First-principles data

Task: estimate the r2SCAN+rVV10 result for the reaction O-H* + RuCp2 → O-Ru(C5H5)* + CpH (RuCp2 = bis(cyclopentadienyl)ruthenium) at a full inhibitor layer of trimethoxy(propyl)silane (bound by Si(nPr)(OMe)3 + H* → SiC5H13O2* + CH4O; 2.8 per nm²), less one molecule per cell, on OH-terminated amorphous SiO<sub>2</sub> (4.1 OH nm⁻²) (in-plane cell area 1.45 nm²) (remark: one patch of a glass that a learned potential made; the slab has a lower form).
Answer: Bader charge on the reacting Ru atom in the transition state 0.74 e and Bader charge on the reacting C atom in the transition state -0.18 e

Q: What does r2SCAN+rVV10 give for the reaction SiMe3(NMe2) → SiMe3* + NMe2* (SiMe3(NMe2) = (dimethylamino)trimethylsilane) on Ru(0001), with a full layer of H in fcc hollows (1.01 nm² cell)?
A: The Bader charge on the reacting Ru atom in the transition state is 0.41 e, the Bader charge on the reacting Si atom in the transition state is 2.78 e and the Bader charge on the reacting N atom in the transition state is -1.02 e.

Q: What does r2SCAN+rVV10 give for the reaction Ru(tmm)(CO)3 → Ru(tmm)(CO)2* + CO* (Ru(tmm)(CO)3 = tricarbonyl(trimethylenemethane)ruthenium) at a full inhibitor layer of (dimethylamino)trimethylsilane (bound by SiMe3(NMe2) → SiC5H14N* + ½ H2; 1.8 per nm²) on bare Pt(111) (1.67 nm² cell) (remark: the inhibitors move aside, over an unknown barrier)?
A: The Bader charge on the reacting Ru atom in the transition state is 0.67 e and the Bader charge on the reacting C atom in the transition state is 0.99 e.

Task: estimate the r2SCAN+rVV10 result for the reaction MoOF4 → MoOF3* + F* on disordered RuO2 layer on Ru(0001), with 3.8 OH per nm² (a model of ruthenium's native oxide) (1.57 nm² cell) (remark: a structure isn't fully relaxed; one patch of a glass that a learned potential made).
Answer: Bader charge on the reacting Ru atom in the transition state 1.34 e, Bader charge on the reacting O atom in the transition state -0.99 e, Bader charge on the reacting Mo atom in the transition state 2.86 e and Bader charge on the reacting F atom in the transition state -0.64 e